Computed values

Pd5Sn, (110) film, approx. thickness: 9 Å, orientation: {111} (parent cubic basis) | PBEsol | density of states N(E) averaged over approximately EF ± 0.2 eV 0.828 states/eV per atom